DFT results

* monoclinic TaNb₇C₈ (space group #10), in the TaNb₇N₈ lattice: DFT (PBEsol) ⟨d_NN⟩ 2.185 Å, mean bond length between the C site and its 6 nearest neighbours 2.190 Å
* Pb2MgSSe2 (space group Immm), +3% biaxial strain in the (010) plane, other dimensions held: DFT (PBEsol) ⟨d_NN⟩ 2.864 Å, minimum first-shell coordination distance d_min of Se 2.800 Å, longest Se–neighbour distance in the first coordination sphere 3.248 Å
* monoclinic In₄S₃Te₃ (space group #8), under biaxial strain of -3% in the (100) plane, other dimensions fixed: PBE+D3(BJ) ⟨d_NN⟩ 2.602 Å, minimum first-shell coordination distance d_min of S 2.450 Å, longest S–neighbour distance in the first coordination sphere 2.681 Å
* monoclinic Sn₅Sb (space group #8), under +1.12% shear between [010] and [100]: DFT (PBE) ⟨d_NN⟩ 3.076 Å, minimum first-shell coordination distance d_min of Sn 3.062 Å, longest Sn–neighbour distance in the first coordination sphere 3.248 Å
* rhombohedral TaMnMoP₃ (space group #146), in the TaWMoP₃ lattice: DFT (PBE) ⟨d_NN⟩ 2.461 Å, mean bond length between the Mn site and its 6 nearest neighbours 2.462 Å
* rhombohedral Fe₄PbSi₃ (space group #146), in the Fe₄GeSi₃ lattice: DFT-LDA ⟨d_NN⟩ 2.236 Å, mean bond length between the Pb site and its 13 nearest neighbours 2.587 Å
* monoclinic Co₅Ni (space group #10), under biaxial strain of +1.5% in the (001) plane, other dimensions fixed: DFT (PBEsol) ⟨d_NN⟩ 2.449 Å, minimum first-shell coordination distance d_min of Co 2.443 Å, longest Co–neighbour distance in the first coordination sphere 2.494 Å
* ZnCNi3 (space group Pm-3m), +3% biaxial strain in the (001) plane, other dimensions held: DFT (PBE) ⟨d_NN⟩ 2.071 Å, minimum first-shell coordination distance d_min of Zn 2.705 Å, longest Zn–neighbour distance in the first coordination sphere 2.745 Å
* orthorhombic AgAl (space group #59), under biaxial strain of +2.4% in the (010) plane, other dimensions fixed: DFT (PBE) ⟨d_NN⟩ 2.772 Å, minimum first-shell coordination distance d_min of Ag 2.772 Å, longest Ag–neighbour distance in the first coordination sphere 3.174 Å
* monoclinic Ge₂SSe (space group #6), under biaxial strain of +3% in the (001) plane, other dimensions fixed: r2SCAN+rVV10 ⟨d_NN⟩ 2.472 Å, minimum first-shell coordination distance d_min of S 2.416 Å, longest S–neighbour distance in the first coordination sphere 2.485 Å
* Mo₂NbS₅Se, 2D sheet: DFT (PBE) ⟨d_NN⟩ 2.435 Å, geometric thickness (center to center of the outermost atoms) 3.293 Å, unit cell dimension a 3.276 Å, lattice parameter b 17.00 Å, mean bond length between the Nb site and its 6 nearest neighbours 2.464 Å
* tetragonal Si₃GeSn₂ (space group #119), under +4.5% shear between [001] and [110]: DFT (PBEsol) ⟨d_NN⟩ 2.499 Å, minimum first-shell coordination distance d_min of Ge 2.441 Å, longest Ge–neighbour distance in the first coordination sphere 2.475 Å
* titanium ditelluride, 2D sheet: DFT (PBEsol) ⟨d_NN⟩ 2.745 Å, geometric thickness (center to center of the outermost atoms) 3.503 Å, unit cell dimension a 3.662 Å, mean bond length between the Te site and its 3 nearest neighbours 2.745 Å
* hexagonal TaSiC₂ (space group #186), under biaxial strain of +2.25% in the (0001) plane, other dimensions fixed: DFT (PBEsol) ⟨d_NN⟩ 1.985 Å, minimum first-shell coordination distance d_min of Ta 2.064 Å, longest Ta–neighbour distance in the first coordination sphere 2.160 Å
* InGaO3 (space group R3c), +2% biaxial strain in the (10-10) plane, other dimensions held: DFT (PBEsol) ⟨d_NN⟩ 1.995 Å, minimum first-shell coordination distance d_min of In 2.137 Å, longest In–neighbour distance in the first coordination sphere 2.270 Å
* rhombohedral La₂Ag₄ZnPb (space group #166), in the La₂Ag₄ZnGa lattice: DFT-LDA ⟨d_NN⟩ 2.776 Å, mean bond length between the Pb site and its 2 nearest neighbours 2.939 Å
* WSe2, sheet, on the lattice of WS2: DFT (PBEsol) ⟨d_NN⟩ 2.504 Å, geometric thickness (center to center of the outermost atoms) 3.447 Å, mean bond length between the Se site and its 3 nearest neighbours 2.504 Å
* LiSbO3 (space group R-3), -4.5% biaxial strain in the (11-20) plane, other dimensions held: DFT (PBE) ⟨d_NN⟩ 1.982 Å, minimum first-shell coordination distance d_min of O 1.970 Å, longest O–neighbour distance in the first coordination sphere 2.053 Å
* Mo₃S₄Se₂, 2D sheet, both in-plane lattice constants changed by +1%: DFT-LDA ⟨d_NN⟩ 2.409 Å, geometric thickness (center to center of the outermost atoms) 3.247 Å, minimum first-shell coordination distance d_min of Se 2.502 Å, longest Se–neighbour distance in the first coordination sphere 2.507 Å
* tetragonal tungsten(VI) oxide (space group #130), under biaxial strain of +3% in the (100) plane, other dimensions fixed: DFT (PBE) ⟨d_NN⟩ 1.847 Å, minimum first-shell coordination distance d_min of O 1.759 Å, longest O–neighbour distance in the first coordination sphere 1.935 Å
* triclinic Li₄H₄SeSO₁₀ (space group #1), +1% strain along [100], no Poisson relaxation: DFT (PBEsol) ⟨d_NN⟩ 1.470 Å, minimum first-shell coordination distance d_min of Li 1.923 Å, longest Li–neighbour distance in the first coordination sphere 1.993 Å
* Ni2Cu3Al3 (space group C2/m), on the lattice of Ag2Cu3Al3: r2SCAN meta-GGA ⟨d_NN⟩ 2.518 Å, mean bond length between the Ni site and its 14 nearest neighbours 2.830 Å
* trigonal HfSSe (space group #156), under biaxial strain of -3.6% in the (0001) plane, other dimensions fixed: PBE+D3(BJ) ⟨d_NN⟩ 2.556 Å, minimum first-shell coordination distance d_min of S 2.512 Å, longest S–neighbour distance in the first coordination sphere 2.512 Å
* Ba2TiZrO6 (space group P4/mmm), on the lattice of Ba2HfZrO6: DFT (PBEsol) ⟨d_NN⟩ 2.230 Å, mean bond length between the Ti site and its 6 nearest neighbours 2.047 Å
* In4Ga2P3As3 (space group Cm), +3.6% shear strain between [001] and [010]: r2SCAN meta-GGA ⟨d_NN⟩ 2.477 Å, minimum first-shell coordination distance d_min of Ga 2.376 Å, longest Ga–neighbour distance in the first coordination sphere 2.485 Å
* tetragonal praseodymium cuprate (space group #139), under +3.6% shear between [100] and [001]: DFT (PBEsol) ⟨d_NN⟩ 2.151 Å, minimum first-shell coordination distance d_min of O 1.955 Å, longest O–neighbour distance in the first coordination sphere 2.322 Å
* monoclinic ScInSi₂O₇ (space group #5), under +1.5% shear between [010] and [001]: DFT (PBE) ⟨d_NN⟩ 1.728 Å, minimum first-shell coordination distance d_min of Sc 2.093 Å, longest Sc–neighbour distance in the first coordination sphere 2.200 Å
* MgZr11Si8 (space group P4/m), on the lattice of MgTi11Si8: DFT (PBE) ⟨d_NN⟩ 2.485 Å, average distance from the Zr site to its first coordination shell 2.681 Å
* trigonal ZrSSe (space group #156), in the SnSSe lattice: PBE+D3(BJ) ⟨d_NN⟩ 2.635 Å, mean bond length between the Zr site and its 6 nearest neighbours 2.635 Å
* MoWTe₄, 2D sheet: DFT (PBEsol) ⟨d_NN⟩ 2.702 Å, geometric thickness (center to center of the outermost atoms) 3.612 Å, unit cell dimension a 3.487 Å, lattice parameter b 6.038 Å, mean bond length between the W site and its 8 nearest neighbours 2.900 Å
* Ru4Pb3Si (space group R3), on the lattice of Ru4Ge3Si: r2SCAN meta-GGA ⟨d_NN⟩ 2.441 Å, mean bond length between the Pb site and its 13 nearest neighbours 2.780 Å
* PtAgCuAl (space group Pmmm), +1.6% uniaxial strain along [010], other dimensions held: r2SCAN meta-GGA ⟨d_NN⟩ 2.661 Å, minimum first-shell coordination distance d_min of Pt 2.661 Å, longest Pt–neighbour distance in the first coordination sphere 2.871 Å